{"compound": "Al2TaNbO8", "space_group": "Cm", "method": "DFT-LDA", "heat of formation [eV per atom]": -3.3}
{"compound": "LaTaO4 (lanthanum orthotantalate)", "space_group": "C2/m", "method": "DFT (PBEsol)", "lattice constant a [Å]": 13.96, "b [Å]": 3.998, "unit-cell parameter c [Å]": 7.372, "calculated density [g cm⁻³]": 6.437, "average nearest-neighbor distance [Å]": 1.999, "conventional unit cell angle β [degrees]": 105.6}
{"compound": "RbKSn2O3", "space_group": "R-3m", "method": "SCAN", "electron band mass [m0]": 0.30}
{"compound": "ordered Ga0.2Al0.8As", "space_group": "Imm2", "method": "DFT (PBEsol)", "harmonic mean of the directional hole effective masses [m0]": 0.202, "isotropic shear modulus μ (Hill approximation) [GPa]": 40.11, "modulus of elasticity (Hill average) [GPa]": 101.4}
{"compound": "ordered In0.5Ga0.5Te", "space_group": "R-3m", "system": "Pb at the In position, on 1 of 13 sublattice sites", "method": "DFT (PBE)", "DOS within ~0.4 eV of E_F [states/eV per atom]": 0.410}
{"compound": "Li2IrReO6", "space_group": "R3", "system": "Nb substituting for Re, 1 in 4", "method": "DFT (PBE)", "calculated energy of the lowest unoccupied state relative to the highest occupied state [eV]": 0.000}
{"compound": "CrB-type calcium monosilicide", "system": "(001) surface plane, film 7.8 angstroms in thickness", "method": "optB88-vdW", "work function [eV]": 3.7}
{"compound": "MnNiTi2O6", "space_group": "R3", "method": "PET-OMat-S (machine-learned potential)", "remark": "not the ground state", "atomic volume [Å3/atom]": 11}